DFT results

Cl atom transfer from adsorbed AlCl2I to the Al-terminated Al3Ti(110) surface, leaving AlClI* by harmonic transition-state theory on optB88-vdW//rev-vdW-DF2 (remark: the same calculation in rev-vdW-DF2 missed its lab check on barriers) → log10 of the forward rate constant in s⁻¹ (200 °C) 10.5, log10 of the forward rate constant in s⁻¹ (300 °C) 10.9, log10 of the forward rate constant in s⁻¹ (400 °C) 11.2, log10 of the backward rate constant in s⁻¹ (300 °C, per site at unit coverages) 11.9, log10 of the reaction probability per collision from the gas (300 °C) 0.0
the reaction SiH3N(CH3)2* → N(CH3)2* + SiH3* on Si-terminated IrSi(011) (axes b < a < c) by harmonic transition-state theory on rev-vdW-DF2 (remark: this method missed its lab check on barriers; a pose with a barely broken bond is lower; it probably has a faster way to split; only an estimate, as no saddle converged) → log10 of the forward rate constant in s⁻¹ (200 °C) 11.0, log10 of the forward rate constant in s⁻¹ (300 °C) 11.3, log10 of the forward rate constant in s⁻¹ (400 °C) 11.5
F–P bond scission of PF* to F* + P* over the Al/Ni termination of NiAl(110) by harmonic transition-state theory on RPBE//rev-vdW-DF2 (remark: the saddle is mainly another motion than the bond's breaking) → log10 of the forward rate constant in s⁻¹ (200 °C) 7.9, log10 of the forward rate constant in s⁻¹ (300 °C) 8.8, log10 of the forward rate constant in s⁻¹ (400 °C) 9.4, log10 of the backward rate constant in s⁻¹ (300 °C, per site at unit coverages) 2.4
surface step MoO2Br2* + B* → MoO2Br* + BBr* on the (111) face of molybdenum by harmonic transition-state theory on r2SCAN+rVV10//rev-vdW-DF2 (remark: the same calculation in rev-vdW-DF2 missed its lab check on barriers; only an estimate, as no saddle converged; a reactant or product has no intact minimum) → log10 of the forward rate constant in s⁻¹ (200 °C, per site at unit coverages) 1.0, log10 of the forward rate constant in s⁻¹ (300 °C, per site at unit coverages) 3.0, log10 of the forward rate constant in s⁻¹ (400 °C, per site at unit coverages) 4.4
loss of one Cl atom from adsorbed SiBrCl3 to the surface, forming SiBrCl2* and Cl*, on Si-terminated TiSi2 (C54) (111) by harmonic transition-state theory on optB88-vdW//rev-vdW-DF2 (remark: the same calculation in rev-vdW-DF2 missed its lab check on barriers) → log10 of the forward rate constant in s⁻¹ (200 °C) 6.0, log10 of the forward rate constant in s⁻¹ (300 °C) 7.1, log10 of the forward rate constant in s⁻¹ (400 °C) 7.9, log10 of the backward rate constant in s⁻¹ (300 °C, per site at unit coverages) 0.7, log10 of the reaction probability per collision from the gas (300 °C) -5.2
reaction Ni(EtCp)* → Ni* + (EtCp)* on Ni(111) by harmonic transition-state theory on r2SCAN+rVV10//rev-vdW-DF2 (remark: the same calculation in rev-vdW-DF2 missed its lab check on barriers; the saddle has no imaginary mode on a rigid slab; DFT didn't follow the whole path) → log10 of the forward rate constant in s⁻¹ (200 °C) 5.8, log10 of the forward rate constant in s⁻¹ (300 °C) 6.9, log10 of the forward rate constant in s⁻¹ (400 °C) 7.7, log10 of the backward rate constant in s⁻¹ (300 °C, per site at unit coverages) 9.9
elementary step Co(cyclo-CCHCHCHCH)(CO)2* → Co(CO)2* + cyclo-CCHCHCHCH* on CoAl(110) (Al/Co-terminated) by harmonic transition-state theory on optB88-vdW//rev-vdW-DF2 (remark: the same calculation in rev-vdW-DF2 missed its lab check on barriers; no saddle, and the path may rise further) → log10 of the forward rate constant in s⁻¹ (200 °C) -0.6, log10 of the forward rate constant in s⁻¹ (300 °C) 1.9, log10 of the forward rate constant in s⁻¹ (400 °C) 3.7, log10 of the backward rate constant in s⁻¹ (300 °C, per site at unit coverages) 6.4
bond scission of adsorbed OCH(O)NCHO that gives OCHNCHO* and O* on copper (111) by harmonic transition-state theory on optB88-vdW//rev-vdW-DF2 (remark: the same calculation in rev-vdW-DF2 missed its lab check on barriers) → log10 of the forward rate constant in s⁻¹ (200 °C) 10.3, log10 of the forward rate constant in s⁻¹ (300 °C) 10.8, log10 of the forward rate constant in s⁻¹ (400 °C) 11.1, log10 of the backward rate constant in s⁻¹ (300 °C, per site at unit coverages) 5.3
the reaction AlI* → Al* + I* on Al/Rh-terminated RhAl(110) by harmonic transition-state theory on optB88-vdW//rev-vdW-DF2 (remark: the same calculation in rev-vdW-DF2 missed its lab check on barriers) → log10 of the forward rate constant in s⁻¹ (200 °C) 7.3, log10 of the forward rate constant in s⁻¹ (300 °C) 8.2, log10 of the forward rate constant in s⁻¹ (400 °C) 8.8, log10 of the backward rate constant in s⁻¹ (300 °C, per site at unit coverages) 9.0, log10 of the reaction probability per collision from the gas (300 °C) 0.0
Si2H6* → 2 SiH3* on Si-terminated TaSi2(10-12) by harmonic transition-state theory on RPBE//rev-vdW-DF2 (remark: an adsorbate has partly split; it probably has a faster way to split; no saddle, as the path falls straight to the products) → log10 of the forward rate constant in s⁻¹ (200 °C) 10.5, log10 of the forward rate constant in s⁻¹ (300 °C) 10.9, log10 of the forward rate constant in s⁻¹ (400 °C) 11.1
reaction Cu(hfac)(vtms)* → Cu(CF3C(O)CC(CF3)O)(vtms)* + H* on Al-terminated θ-CuAl2(001) precovered with 15.9 Al per nm², 1.83 nm² cell, hfac: hexafluoroacetylacetonate, vtms: vinyltrimethylsilane, SiC5H12 by harmonic transition-state theory on rev-vdW-DF2 (remark: this method missed its lab check on clean surfaces' barriers; the surface itself rearranges; a bond is so stretched that an adsorbate may be little more than its pieces; an adsorbed state may be short-lived; it may split as it lands; the barrier may be far too high, as the path may not begin at the reactant's lowest pose; may be too fast, as any rise to the separated fragments isn't counted) → log10 of the forward rate constant in s⁻¹ (200 °C) -11.8, log10 of the forward rate constant in s⁻¹ (300 °C) -7.3, log10 of the forward rate constant in s⁻¹ (400 °C) -4.1
bond scission of adsorbed CCF3 that gives CCF2* and F* on iridium (111) by harmonic transition-state theory on RPBE//rev-vdW-DF2 → log10 of the forward rate constant in s⁻¹ (200 °C) -1.0, log10 of the forward rate constant in s⁻¹ (300 °C) 1.4, log10 of the forward rate constant in s⁻¹ (400 °C) 3.1, log10 of the backward rate constant in s⁻¹ (300 °C, per site at unit coverages) 6.4
bond scission of adsorbed SiSiSi that gives Si2* and Si* on ruthenium (10-15) by harmonic transition-state theory on rev-vdW-DF2 (remark: this method missed its lab check on barriers; an adsorbate's atoms are at most weakly bonded to each other; the barrier may be too low, as DFT didn't follow the whole path) → log10 of the forward rate constant in s⁻¹ (200 °C) 2.1, log10 of the forward rate constant in s⁻¹ (300 °C) 4.0, log10 of the forward rate constant in s⁻¹ (400 °C) 5.3, log10 of the backward rate constant in s⁻¹ (300 °C, per site at unit coverages) 2.3
the reaction CN* → C* + N* on Mo/Si-terminated tetragonal MoSi2(110) by harmonic transition-state theory on rev-vdW-DF2 (remark: this method missed its lab check on barriers) → log10 of the forward rate constant in s⁻¹ (200 °C) -2.1, log10 of the forward rate constant in s⁻¹ (300 °C) 0.5, log10 of the forward rate constant in s⁻¹ (400 °C) 2.3, log10 of the backward rate constant in s⁻¹ (300 °C, per site at unit coverages) -10.4
the reaction CH2C(O)CHC(CH2)O* → CH2C(O)CHC(CH)O* + H* on Rh(111) precovered with 3.0 I per nm², 1.01 nm² cell by harmonic transition-state theory on optB88-vdW//rev-vdW-DF2 (remark: the same calculation in rev-vdW-DF2 missed its lab check on clean surfaces' barriers) → log10 of the forward rate constant in s⁻¹ (200 °C) 3.1, log10 of the forward rate constant in s⁻¹ (300 °C) 5.0, log10 of the forward rate constant in s⁻¹ (400 °C) 6.3, log10 of the backward rate constant in s⁻¹ (300 °C, per site at unit coverages) 7.2
F atom transfer from adsorbed WF5 to the Si-terminated (112) surface of tetragonal WSi2, leaving WF4* by harmonic transition-state theory on rev-vdW-DF2 (remark: this method missed its lab check on barriers; further bonds break past the saddle) → log10 of the forward rate constant in s⁻¹ (200 °C) 12.3, log10 of the forward rate constant in s⁻¹ (300 °C) 12.3, log10 of the forward rate constant in s⁻¹ (400 °C) 12.4, log10 of the backward rate constant in s⁻¹ (300 °C, per site at unit coverages) 5.2
surface reaction CNH_ads → NH_ads + C_ads at the Al-terminated (100) surface of RuAl by harmonic transition-state theory on r2SCAN+rVV10//rev-vdW-DF2 (remark: the same calculation in rev-vdW-DF2 missed its lab check on barriers) → log10 of the forward rate constant in s⁻¹ (200 °C) 0.3, log10 of the forward rate constant in s⁻¹ (300 °C) 2.6, log10 of the forward rate constant in s⁻¹ (400 °C) 4.2, log10 of the backward rate constant in s⁻¹ (300 °C, per site at unit coverages) 4.3
reaction Ti(CH3CH(CH3)O)4* → Ti(CH3CH(CH3)O)3(CH3C(CH3)O)* + H* on N/Ti-terminated TiN(100) by harmonic transition-state theory on RPBE//rev-vdW-DF2 (remark: the barrier may be too low, as DFT didn't follow the whole path) → log10 of the forward rate constant in s⁻¹ (200 °C) -4.6, log10 of the forward rate constant in s⁻¹ (300 °C) -1.6, log10 of the forward rate constant in s⁻¹ (400 °C) 0.6, log10 of the backward rate constant in s⁻¹ (300 °C, per site at unit coverages) 11.1, log10 of the reaction probability per collision from the gas (300 °C) -22.2
SiCl3N(CH3)2* decomposition to N(CH3)2* + SiCl3* on an Si-terminated PtSi(011) slab with axes labelled so that b < a < c by harmonic transition-state theory on rev-vdW-DF2 (remark: this method missed its lab check on barriers) → log10 of the forward rate constant in s⁻¹ (200 °C) 6.1, log10 of the forward rate constant in s⁻¹ (300 °C) 7.2, log10 of the forward rate constant in s⁻¹ (400 °C) 8.0, log10 of the backward rate constant in s⁻¹ (300 °C, per site at unit coverages) -3.9, log10 of the reaction probability per collision from the gas (300 °C) -4.2
the reaction SiHF3* → SiHF2* + F* on W(110) by harmonic transition-state theory on rev-vdW-DF2 (remark: this method missed its lab check on barriers; it probably has a faster way to split; the saddle is mainly another motion than the bond's breaking) → log10 of the forward rate constant in s⁻¹ (200 °C) 8.8, log10 of the forward rate constant in s⁻¹ (300 °C) 9.3, log10 of the forward rate constant in s⁻¹ (400 °C) 9.6, log10 of the backward rate constant in s⁻¹ (300 °C, per site at unit coverages) -0.6, log10 of the reaction probability per collision from the gas (300 °C) -4.2
NH3 + F → NH2 + HF reaction with all species adsorbed on Co/Si-terminated CoSi(100) by harmonic transition-state theory on RPBE//rev-vdW-DF2 → log10 of the forward rate constant in s⁻¹ (200 °C, per site at unit coverages) -0.9, log10 of the forward rate constant in s⁻¹ (300 °C, per site at unit coverages) 1.5, log10 of the forward rate constant in s⁻¹ (400 °C, per site at unit coverages) 3.2, log10 of the backward rate constant in s⁻¹ (300 °C, per site at unit coverages) 10.2
splitting of surface-bound Mo(NH2)(CO)2 into surface-bound Mo(NH)(CO)2 and one hydrogen adatom on the (001) face of beta-Mo2N terminated by molybdenum and nitrogen by harmonic transition-state theory on r2SCAN+rVV10//rev-vdW-DF2 (remark: the same calculation in rev-vdW-DF2 missed its lab check on barriers; the surface itself rearranges) → log10 of the forward rate constant in s⁻¹ (200 °C) -6.4, log10 of the forward rate constant in s⁻¹ (300 °C) -3.0, log10 of the forward rate constant in s⁻¹ (400 °C) -0.7
H atom transfer from adsorbed CH3CH(CH3)NCH to the Si-terminated CoSi2(111) surface, leaving CH3C(CH3)NCH* by harmonic transition-state theory on r2SCAN+rVV10//rev-vdW-DF2 (remark: the same calculation in rev-vdW-DF2 missed its lab check on barriers) → log10 of the forward rate constant in s⁻¹ (200 °C) 1.5, log10 of the forward rate constant in s⁻¹ (300 °C) 3.5, log10 of the forward rate constant in s⁻¹ (400 °C) 4.8, log10 of the backward rate constant in s⁻¹ (300 °C, per site at unit coverages) 4.6
CH3N(CH2)CH3* ⟶ CH3N(CH)CH3* + H* at the Ni-terminated (100) facet of δ-phase Ni2Si (lattice constants b < a < c) by harmonic transition-state theory on optB88-vdW//rev-vdW-DF2 (remark: the same calculation in rev-vdW-DF2 missed its lab check on barriers) → log10 of the forward rate constant in s⁻¹ (200 °C) 4.5, log10 of the forward rate constant in s⁻¹ (300 °C) 6.0, log10 of the forward rate constant in s⁻¹ (400 °C) 7.0, log10 of the backward rate constant in s⁻¹ (300 °C, per site at unit coverages) 7.8
reaction Ti(N(CH3)2)4* → Ti(N(CH3)2)3* + N(CH3)2* on Si-terminated TiSi(210) (axes b < c < a) by harmonic transition-state theory on RPBE//rev-vdW-DF2 (remark: the barrier may be too low, as DFT didn't follow the whole path; the reactant is unbound in this method, so this means little) → log10 of the forward rate constant in s⁻¹ (200 °C) 12.5, log10 of the forward rate constant in s⁻¹ (300 °C) 12.4, log10 of the forward rate constant in s⁻¹ (400 °C) 12.3
the reaction CH2NC* → CHNC* + H* on Sc/Si-terminated ScSi(010) (axes c < a < b) by harmonic transition-state theory on rev-vdW-DF2 (remark: this method missed its lab check on barriers) → log10 of the forward rate constant in s⁻¹ (200 °C) 3.1, log10 of the forward rate constant in s⁻¹ (300 °C) 4.8, log10 of the forward rate constant in s⁻¹ (400 °C) 6.1
the reaction AlH2(CH3)* → AlH2* + CH3* on Al/Sc-terminated Al3Sc(111) by harmonic transition-state theory on optB88-vdW//rev-vdW-DF2 (remark: the same calculation in rev-vdW-DF2 missed its lab check on barriers) → log10 of the forward rate constant in s⁻¹ (200 °C) 3.4, log10 of the forward rate constant in s⁻¹ (300 °C) 4.9, log10 of the forward rate constant in s⁻¹ (400 °C) 6.0, log10 of the backward rate constant in s⁻¹ (300 °C, per site at unit coverages) 7.3, log10 of the reaction probability per collision from the gas (300 °C) 0.0
reaction Ta(N(CH3)2)(NH3)* → Ta(N(CH3)2)(NH2)* + H* on N-terminated ε-TaN(10-11) by harmonic transition-state theory on optB88-vdW//rev-vdW-DF2 (remark: the same calculation in rev-vdW-DF2 missed its lab check on barriers) → log10 of the forward rate constant in s⁻¹ (200 °C) 5.7, log10 of the forward rate constant in s⁻¹ (300 °C) 6.8, log10 of the forward rate constant in s⁻¹ (400 °C) 7.6, log10 of the backward rate constant in s⁻¹ (300 °C, per site at unit coverages) -6.1
*SiFI2 → *SiI2 + *F on the Ni/Si-terminated NiSi(111) facet by harmonic transition-state theory on rev-vdW-DF2 (remark: this method missed its lab check on barriers; no saddle was found on the path) → log10 of the forward rate constant in s⁻¹ (200 °C) 7.7, log10 of the forward rate constant in s⁻¹ (300 °C) 8.7, log10 of the forward rate constant in s⁻¹ (400 °C) 9.4
reaction H2* + Cl* → HCl* + H* on Al-terminated γ-TiAl(110) by harmonic transition-state theory on r2SCAN+rVV10//rev-vdW-DF2 (remark: the same calculation in rev-vdW-DF2 missed its lab check on barriers; a lower path, on which other bonds change too, may exist; the slab's lower magnetic state isn't used) → log10 of the forward rate constant in s⁻¹ (200 °C, per site at unit coverages) -5.0, log10 of the forward rate constant in s⁻¹ (300 °C, per site at unit coverages) -2.3, log10 of the forward rate constant in s⁻¹ (400 °C, per site at unit coverages) -0.4, log10 of the backward rate constant in s⁻¹ (300 °C, per site at unit coverages) 4.2
scission of surface-bound CH3NH into surface-bound CH3 and NH on Co(0001) by harmonic transition-state theory on RPBE//rev-vdW-DF2 → log10 of the forward rate constant in s⁻¹ (200 °C) 0.0, log10 of the forward rate constant in s⁻¹ (300 °C) 2.3, log10 of the forward rate constant in s⁻¹ (400 °C) 3.9, log10 of the backward rate constant in s⁻¹ (300 °C, per site at unit coverages) -1.3
Al(C2H5)* + H* → Al* + C2H6* on Al/Ir-terminated IrAl(110) by harmonic transition-state theory on rev-vdW-DF2 (remark: this method missed its lab check on barriers) → log10 of the forward rate constant in s⁻¹ (200 °C, per site at unit coverages) -7.1, log10 of the forward rate constant in s⁻¹ (300 °C, per site at unit coverages) -3.7, log10 of the forward rate constant in s⁻¹ (400 °C, per site at unit coverages) -1.3, log10 of the backward rate constant in s⁻¹ (300 °C, per site at unit coverages) 3.4